compound & space group & case & method & average volume per atom [A^3/atom] \\
\hline
orthorhombic Ni₂Ca₃O₇ & Cmc2₁ & - & r²SCAN & 10.8 \\
Ta₀.₇₂₂V₀.₂₇₈Si₂ & P6₂22 & randomly substituted solid solution & r²SCAN & 13.9 \\